Computed values

With optB88-vdW, we obtain for hexagonal ZnMg5O6 [P-6m2, no. 187] a V/N of 11.6 Å^3/atom.
With PBEsol, we obtain for orthorhombic Cd3SSeTe [Imm2, no. 44] a hole conductivity effective mass (directional harmonic mean) of 0.145 m0.
With r2SCAN, we obtain for Ti3Ag [Pm-3m] (-2% biaxial strain in the (001) plane) an average DOS within approximately ±0.2 eV of the Fermi level of 1.645 states/eV per atom, a ⟨v_F⟩ of 1.563 10⁵ m/s and a largest on-site spin moment of 0.003 Bohr magnetons.
Calculations on Mo4AlS8 [F-43m] (+1.5% biaxial strain in the (001) plane) with r2SCAN (remark: doubtful: the average over energy may be far from the value at the Fermi level itself, and can even change the other way) yield an average DOS within approximately ±0.4 eV of the Fermi level of 0.331 states/eV per atom and a spin polarisation in the vicinity of the Fermi level of -46.30 %.
With PBE, we obtain for orthorhombic TaY3O7 [Cmcm, no. 63] (remark: doubtful: it includes the strain energy of another functional's geometry) a formation energy from the elements of -3.41 eV/atom.
With PBEsol, we obtain for orthorhombic KSbO3 [Pnma, no. 62] (-2.4% biaxial strain parallel to (100)) a maximum distance from Sb to its first-shell neighbors of 1.984 Å and an ε_⊥ (normal to the (100) plane) of 1.266 %.
Calculations on tetragonal RuTiCa2O6 [P4/mmm, no. 123] with MACE-MPA-0 (machine-learned potential) yield a modulus of rigidity (Hill average) of 68.53 GPa, a Hill Young's modulus E_H of 182.0 GPa, a C11 of 260.5 GPa, a C12 of 147.1 GPa, a C13 of 119.7 GPa and a C33 of 294.3 GPa.
With LDA, we obtain for trigonal Pb2GeSn [P3m1, no. 156] a V/N of 34.0 Å^3/atom.